- gas-phase ion-pair formation e⁻ + AsMe2(OtBu) → AsMe2⁻ + OtBu⁺ (rearranged) + e⁻: r2SCAN-D4//ωB97X-D3(BJ) (remark: not checked against measurements) thermochemical threshold Eth(0 K) 8.27 eV
- gas-phase ligand-exchange reaction VOCl3 + SiH2Cl2 → VH(O)Cl2 + SiHCl3: r2SCAN-D4//ωB97X-D3(BJ) (remark: not checked against measurements) activation enthalpy at 298 K relative to the separated reactants on the singlet surface 92.4 kJ mol⁻¹
- β-Si3N4(0001) with 6.0 NH2 and 6.0 NH per nm², etch step (*N)2(*NH)Si(NH2) + HF(g) + MeOH(g) → (*N)2(*NH)SiF + CH3OH(g) + NH3(g) (HF replacing NH2, with MeOH as the proton's relay), 1.50 nm² cell: transition-state theory on RPBE//r2SCAN+rVV10 (remark: r2SCAN+rVV10 missed its lab check on barriers; other bonds change too) log10 of the rate constant (s⁻¹) from the adsorbed state at 25 °C -11.7, log10 of the rate constant (s⁻¹) from the adsorbed state at 250 °C -1.0, log10 of the rate constant (s⁻¹) from the adsorbed state at 600 °C 4.7
- zircon-type ZrSiO4, La_Zr–Y_Zr pair, charge 0, spin 1, about C1 symmetry, nucleus: O with 1 Si at 1.65 Å and 2 Zr at 2.12 to 2.89 Å, with the most spin: DD-PBE0 on HSE06 geometries (remark: the defect's images may have set the spin's place) isotropic ¹⁷O hyperfine constant A_iso -27.3 MHz, anisotropic ¹⁷O hyperfine coupling constant b (A∥ = a + 2b) -47.8 MHz, ¹⁷O quadrupole coupling constant -9.83 MHz, integrated spin magnetization in the atom's Voronoi volume 0.586 electrons
- amorphous Ga-Zn mixed oxide with a molar Ga-to-Zn ratio of 1:2, O atom (of a hydroxyl; neighbours Zn at 1.94 Å (which has 4 O), Zn at 2.11 Å (4 O); H at 0.974 Å; 0.97 Å from the defect) at interstitial H (charge -1; as a hydroxyl; nearest metals Zn at 2.4 Å, Ga at 2.6 Å, Zn at 2.6 Å, Ga at 2.6 Å and Zn at 3.0 Å): r2SCAN ΔSCF (remark: a learned potential made the glass; metals trap two of the electrons, and in HSE06 such forms are almost never as stable as charge +1; without the cell's charged background, about 0.2 eV higher per unit of positive charge) O 1s XPS binding energy shift vs. the mean over O atoms in the defect-free film 0.07 eV
- phosphosilicate glass (P/Si molar ratio 0.125, simulated as Si32P4O74), reaction Si-O + CH3OH → Si-OCH3 + H-O of one molecule with one Si-O bond, after reaction at a typical 1.61 Å bond between the Si under attack (4 O neighbors) and the leaving O (2 Si neighbors, bond angle 162°): r2SCAN+rVV10 (remark: the glass is a bond-switching model) Bader effective charge of the Si being attacked 3.26 e, net atomic charge of the leaving O from Bader analysis -1.46 e, Bader charge of the oxygen from the molecule -1.38 e, Bader effective charge of the H atom that undergoes transfer 0.66 e
- monoclinic HfO2 (P21/c), Lu on Hf's site next to Nb on Hf's site, charge +1, spin 1/2, about C1 symmetry, nucleus: Nb with 7 O at 1.89 to 2.25 Å, part of the defect, 3.7 Å from the atom with the most spin: PBEsol on HSE06 geometries (remark: transition-metal guests' couplings missed their lab check) ⁹³Nb Fermi contact hyperfine coupling a_iso -3.08 MHz, dipolar ⁹³Nb hyperfine coupling T (A∥ = A_iso + 2T) 0.19 MHz
- wurtzite AlN (P63mc), W on Al's site, charge +2, 1 unpaired electron, no free-carrier scattering, 1e20 defects/cm³, averaged over directions: PBEsol (partly with r2SCAN force constants) + T-matrix and Boltzmann transport (remark: the same calculation in r2SCAN missed its lab check on dopants that give free carriers; leaves out scattering by the defect's spin or reorientation; from a small supercell, whose images affect the defect strongly; the force constants are rough; sensitive to a small gap between the defect's levels) phonon thermal conductivity at 300 K with the defect's mass mismatch but unchanged force constants 112 W/(m·K)
- h-boron nitride, N_B–O_N pair, at the measured lattice, charge -1, atom: O with 2 B at 1.37 Å, part of the defect: PBEsol ΔSCF on r2SCAN geometries (remark: such values missed their lab check) O 1s XPS chemical shift vs. O on the N site (q = +1) -4.92 eV
- reaction Al(N(CH3)2)(Me-amd)* → Al(Me-amd)* + N(CH3)2* on Al/Cu-terminated η2-CuAl(001) (axes b < c < a), Me-amd: N,N'-dimethylacetamidinate: harmonic transition-state theory on rev-vdW-DF2 (remark: this method missed its lab check on barriers; the barrier may be too low, as DFT didn't follow the whole path) log10 of the forward rate constant in s⁻¹ at 200 °C -2.4, log10 of the forward rate constant in s⁻¹ at 300 °C 0.4, log10 of the forward rate constant in s⁻¹ at 400 °C 2.4, log10 of the reverse reaction rate per site in s⁻¹ at unit coverages and 300 °C 4.6
- W(CO)5(a) → W(CO)4(a) + CO(a) on the tungsten (110) surface: RPBE//rev-vdW-DF2 (remark: this method puts whole depositions too far uphill; a ligand is bound by another atom than usual) reaction energy for separately adsorbed reactants and products -0.36 eV
- 4H-silicon carbide, Sc_Si–F_i pair, 4H polytype, charge -1, spin 1/2, on the quasi-cubic site of Si, about C1 symmetry, nucleus: C with 3 Si at 1.81 to 1.92 Å and 1 Sc at 2.26 Å, with the most spin: PBEsol on HSE06 geometries (remark: this charge is never the stable one) isotropic ¹³C hyperfine coupling constant 39.4 MHz, axial component b of the carbon-13 hyperfine tensor (A∥ = a + 2b) 40.9 MHz, integrated spin magnetization in the atom's Voronoi volume 0.437 electrons
- the transition state of the gas-phase protolysis Si(CH3)(N(CH3)2)(OCH3)2 + CH3OH → Si(N(CH3)2)(OCH3)3 + CH4, singlet path: ωB97X-D3(BJ) imag. freq. (abs. value) 1268 cm-1, d(Si–H) of the additional bond between the reactants 1.87 Å, Mayer bond order of the additional Si–H bond between the two reactants 0.14, sum of Hirshfeld charges on the atoms of the first reactant -0.05 e
- bare InP(110), surface P atom (bonded to 3 In, and to Si of the adsorbate; 0.4 Å below the adsorbate-free surface's top heavy atom) beside reacted SiHCl3 (split into Cl2HSi (on P) and Cl (on In)), coverage 0.68 per nm²: PBEsol ΔSCF on r2SCAN+rVV10 geometries (remark: its lab check passed, but had no case like this; other products may be lower) EB(P 2p3/2) (adsorbate-free surface E_vac = 0, calibrated to one experimental line) 134.14 eV, ΔEB(P 2p3/2) relative to the substrate line 0.63 eV
- magnesium oxide (Fm-3m), Ga_Mg–H_i pair, charge +1, spin 1/2, about C4v symmetry, nucleus: H with 1 O at 1.03 Å and 1 Ga at 1.70 Å, part of the defect and with the most spin: hybrid DFT (HSE06) (remark: this charge is never the stable one) smallest-magnitude principal value of the ¹H hyperfine tensor 10.5 MHz, ¹H hyperfine parameter A2 (principal values ordered by magnitude) 10.5 MHz, strongest principal component of the ¹H hyperfine interaction 140 MHz
- Fe on Si's site near the interface of pseudomorphic Si0.75Ge0.25 on Si(001), Si0.75Ge0.25 side of interface 1, depth 2.1 Å, 4 Si first neighbours: DFT (r2SCAN) (remark: one site in one model; one charge is only metastable) Et − Ev (-1/-2), Si0.75Ge0.25 0.70 eV
- α-quartz SiO2(0001) with 9.7 geminal silanols per nm², etch step (*O)2SiF2 + ClF3(g) → (*O)SiF3 + *OClF2 (ClF3 breaking the Si-O back bond), 1.44 nm² cell: r2SCAN+rVV10 (remark: not checked against measurements) initial-state adsorption energy Ead (negative for binding) -0.64 eV, product energy minus the sum of the isolated reactant energies 0.27 eV
- Ni2Al3 (P-3m1), vacancy-mediated Zr diffusion, Al-substitutional, in a pair with V_Al, rich limits at Δμi = 0 or zero vacancy formation energy, whichever is reached first, without other compounds: RPBE on r2SCAN geometries (remark: the same calculation in r2SCAN missed its lab check; an upper bound; diffusion in real samples may be far faster) Ni-rich activation energy for diffusion via equilibrium vacancies 2.30 eV, Al-rich activation energy for diffusion via equilibrium vacancies 3.29 eV
- surface dissociation step CH(ad) → C(ad) + H(ad) on RuAl(110), Al/Ru termination: harmonic transition-state theory on r2SCAN+rVV10//rev-vdW-DF2 (remark: the same calculation in rev-vdW-DF2 missed its lab check on barriers; the slab's lower magnetic state isn't used) log10 of the forward rate constant in s⁻¹ at 200 °C 4.2, log10 of the forward rate constant in s⁻¹ at 300 °C 5.8, log10 of the forward rate constant in s⁻¹ at 400 °C 6.9, log10 of the reverse reaction rate per site in s⁻¹ at unit coverages and 300 °C 3.9
- SiBr3Cl* dissociation to SiBr2Cl* and Br* on Mo/Si-terminated t-MoSi2(110): harmonic transition-state theory on optB88-vdW//rev-vdW-DF2 (remark: the same calculation in rev-vdW-DF2 missed its lab check on barriers; the barrier may be too low, as DFT didn't follow the whole path) log10 of the forward rate constant in s⁻¹ at 200 °C 10.0, log10 of the forward rate constant in s⁻¹ at 300 °C 10.5, log10 of the forward rate constant in s⁻¹ at 400 °C 10.8, log10 of the reverse reaction rate per site in s⁻¹ at unit coverages and 300 °C 5.2, log10 of the fraction of gas-phase collisions with the surface that lead to reaction at 300 °C 0.0
- amorphous In-Zn oxide (In:Zn = 1:1), Zn atom (bonded to 4 O at 1.90 to 2.00 Å), defect-free, quenched sample 6: DFT (r2SCAN) (remark: such values missed their lab check; a learned potential made the glass) C_Q(⁶⁷Zn) 17.5 MHz, quadrupolar asymmetry parameter ηQ 0.17
- Zr(NEtMe)4 adsorbed on bare Pd(111), not dissociated, surface concentration 0.61E14 cm-2: vdW-DF2 (remark: the same calculation in r2SCAN+rVV10 missed its lab check) adsorbate binding energy Eb (more negative = stronger binding) -1.94 eV
- HfSiO4 (I41/amd), Si on Hf's site, net spin 1 μB at charge -1 and 0 μB at charge -2: HISS (remark: such barriers missed their lab check, and real ones can be far lower) classical electron capture barrier at charge -1 from the configuration coordinate diagram 0.02 eV, electron capture barrier from Marcus theory (initial charge state -1) 0.01 eV
- AlH(CH3) adsorbed on Al/Ir-terminated IrAl(110) precovered with 9.8 F per nm², 1.02 nm² cell: rev-vdW-DF2 (remark: this method missed its lab check on clean surfaces; the surface itself rearranges; the layer rearranges into a higher form than its reference, and a lower one may exist; a bond is so stretched that an adsorbate may be little more than its pieces; the layer has a lower arrangement that the search missed; the search may have missed a lower arrangement of the layer; may include a further rebuilding of the surface) ΔΔE_ads vs. clean surface (positive = weaker binding) -1.31 eV
- wurtzite-structure ZnS with 4.17% of its cation sites occupied by Mg, fully relaxed Zn46Mg2S48 supercell, one special quasi-random structure: r2SCAN+rVV10 (remark: not checked against measurements) ε⊥(0) relative to c at fixed strain 8.07, c-axis static dielectric constant, strain-clamped 8.55, high-frequency dielectric constant perpendicular to the c axis 5.32, ε∞,∥ 5.43
- wurtzite zinc oxide (P6_3mc), Li_Zn, charge state -1, C_3v symmetry: HSE06 at r2SCAN's lattice mean Li–O distance (defect Li to 4 O neighbours) 1.970 Å
- reaction Ru(dmpd)* → Ru* + dmpd* on Ru(10-15) precovered with 13.3 O per nm², 1.35 nm² cell, dmpd: 2,4-dimethylpentadienyl: optB88-vdW//rev-vdW-DF2 (remark: the same calculation in rev-vdW-DF2 missed its lab check on clean surfaces' barriers; the surface itself rearranges; the layer rearranges into a higher form than its reference, and a lower one may exist; the search may have missed a lower arrangement of the layer; the clean surface was searched harder than the layer; only an estimate, as no saddle converged; it binds differently on the clean surface; the clean surface's value is doubtful) transition-state destabilization relative to the clean surface, both energies referenced to the gas (positive = less stable) 4.42 eV
- Ge(100)-(2×1) surface made up of H–Ge–Ge–OH dimers with all OH groups on one side of the row, band of the symmetric C-H stretch of CH2 bonded to C and N (2 modes per cell) at the reacting site after the step O-H* + Hf(NEtMe)4 → O-Hf(NEtMe)3* + HNEtMe, lateral cell size 1.3 nm²: r2SCAN+rVV10 (remark: not checked against measurements; the product may have lower forms) infrared intensity per cell for polarization perpendicular to the surface 11 km/mol
- Ca-atom interstitial in amorphous SiCN:H film material with hydrogen concentration of 21 at.%, charge state q = 0, arithmetic mean over cells: PBEsol on r2SCAN geometries (remark: not checked against measurements; the glass is a bond-switching model; the guest binds to a flaw of the glass in some cells; may be too low, as a lower state was found) ΔE‡ for 10 Å migration from the lowest-energy site 2.78 eV
- bare amorphous InGaZnO4, band of the umbrella of CH3 bonded to Ga (mixed with the umbrella of CH3 bonded to two Zn; one mode per cell) at the reacting site after the step AlMe2* → AlMe* + Me* (earlier: AlMe3 monomer dissociates at its bond to Me), 1.2 nm² cell: rev-vdW-DF2 (remark: such values missed their lab check in r2SCAN+rVV10; one small patch, and a learned potential made the glass; the product may have lower forms) harm. freq. 1191 cm-1
- amorphous Ga-Zn oxide (Ga:Zn = 1:1), Zn atom (bonded to 4 O; 2.90 Å from the defect) at interstitial H (charge -1; as H on metal; nearest metals Zn at 1.7 Å, Ga at 1.8 Å, Zn at 2.6 Å, Ga at 2.7 Å and Zn at 2.7 Å): HSE06 on r2SCAN geometries (remark: such values missed their lab check; a learned potential made the glass; usually not the lowest form at this charge) C_Q(⁶⁷Zn) 26.9 MHz
- c-indium oxide, N_O–V_In pair, charge 0, C1 symmetry, local vibrational mode: the highest of 2, mainly a stretch of O-N: DFT (r2SCAN) proportion of the vibrational mode's kinetic energy localised on the nitrogen of the defect 0.55, fraction of the mode's kinetic energy on one O atom 1.25 Å from the defect N atom 0.45, vibration angle of the defect's N atom from a ⟨110⟩ direction 4 deg